Calculated properties

r²SCAN+rVV10 run on KAg2CuTe2 (#12) finished: nearest neighbours (Cu–Te) = 2.56 Å, nearest neighbours (Ag–Cu) = 2.66 Å, nearest neighbours (Ag–Te) = 2.77 Å, nearest neighbours (K–Te) = 3.53 Å
r²SCAN+U run on Na2AlCrF8 (#65) finished: nearest neighbours (Al–F) = 1.74 Å, nearest neighbours (Cr–F) = 1.86 Å, nearest neighbours (Na–F) = 2.18 Å
r2SCAN meta-GGA run on TlCuPO4 (C2/c) finished: nearest neighbours (P–O) = 1.51 Å, nearest neighbours (Cu–O) = 1.91 Å, nearest neighbours (Tl–O) = 2.59 Å
r2SCAN meta-GGA run on ScTi (#38) finished: nearest neighbours (Ti–Ti) = 2.86 Å, nearest neighbours (Sc–Ti) = 2.98 Å
r2SCAN meta-GGA run on CsNpNbO6 (#74) finished: nearest neighbours (Nb–O) = 1.95 Å, nearest neighbours (Np–O) = 2.04 Å, nearest neighbours (Cs–O) = 3.32 Å
r²SCAN+rVV10 run on Bi3Te (#59) finished: nearest neighbours (Bi–Bi) = 3.21 Å, nearest neighbours (Bi–Te) = 3.22 Å
r2SCAN meta-GGA run on Ce2CuO2Se2 (P42/nmc) finished: nearest neighbours (Ce–O) = 2.32 Å, nearest neighbours (Cu–Se) = 2.42 Å
r²SCAN+U run on Ba2Fe7O18 (#2) finished: nearest neighbours (Fe–O) = 1.71 Å, nearest neighbours (Ba–O) = 2.73 Å
r2SCAN meta-GGA run on Nb6IrPt (#200) finished: nearest neighbours (Nb–Nb) = 2.56 Å, nearest neighbours (Nb–Ir) = 2.88 Å, nearest neighbours (Nb–Pt) = 2.89 Å
r2SCAN meta-GGA run on La2MgPt2 (P4/mbm) finished: nearest neighbours (La–Pt) = 2.96 Å, nearest neighbours (Mg–Pt) = 3.05 Å
r²SCAN+U run on RbHgPuCl6 (#163) finished: nearest neighbours (Hg–Cl) = 2.69 Å, nearest neighbours (Pu–Cl) = 2.74 Å, nearest neighbours (Rb–Cl) = 3.31 Å
r2SCAN meta-GGA run on Sc3Ni7Zn2 (R-3m) finished: nearest neighbours (Ni–Ni) = 2.37 Å, nearest neighbours (Ni–Zn) = 2.42 Å, nearest neighbours (Sc–Ni) = 2.76 Å, nearest neighbours (Sc–Zn) = 2.83 Å
r2SCAN meta-GGA run on TaNiB3 (#63) finished: nearest neighbours (B–B) = 1.77 Å, nearest neighbours (Ni–B) = 2.06 Å, nearest neighbours (Ta–B) = 2.39 Å
r2SCAN meta-GGA run on SrRhAl3 (#129) finished: nearest neighbours (Rh–Al) = 2.58 Å, nearest neighbours (Al–Al) = 2.71 Å, nearest neighbours (Sr–Al) = 3.25 Å
r2SCAN meta-GGA run on Ti5Ru4Au (#123) finished: nearest neighbours (Ti–Ru) = 2.64 Å, nearest neighbours (Ti–Au) = 2.85 Å
r2SCAN meta-GGA run on Ti6AuSb (Pm-3) finished: nearest neighbours (Ti–Ti) = 2.50 Å, nearest neighbours (Ti–Au) = 2.86 Å, nearest neighbours (Ti–Sb) = 2.89 Å
r2SCAN meta-GGA run on Ga3Bi (#221) finished: nearest neighbours (Ga–Bi) = 3.17 Å, nearest neighbours (Ga–Ga) = 3.17 Å
r2SCAN meta-GGA run on Ta4Ga2N (#55) finished: nearest neighbours (Ta–N) = 2.16 Å, nearest neighbours (Ga–Ga) = 2.65 Å
r²SCAN+rVV10 run on BaSnSb2 (I4/mcm) finished: nearest neighbours (Sn–Sb) = 2.88 Å, nearest neighbours (Ba–Sb) = 3.62 Å
r2SCAN meta-GGA run on W2RhPt (#123) finished: nearest neighbours (Rh–Pt) = 2.72 Å, nearest neighbours (W–W) = 2.72 Å
r2SCAN meta-GGA run on Hf4PdAg (#123) finished: nearest neighbours (Hf–Pd) = 2.88 Å, nearest neighbours (Hf–Ag) = 3.00 Å
r2SCAN meta-GGA run on InTaTeO5(TeO3) (#29) finished: nearest neighbours (Ta–O) = 1.89 Å, nearest neighbours (Te–O) = 1.89 Å, nearest neighbours (In–O) = 2.15 Å
r²SCAN+rVV10 run on Zr2Te (#12) finished: nearest neighbours (Zr–Te) = 2.91 Å, nearest neighbours (Zr–Zr) = 3.05 Å
r2SCAN meta-GGA run on ScTi2 (#63) finished: nearest neighbours (Ti–Ti) = 2.85 Å, nearest neighbours (Sc–Ti) = 3.00 Å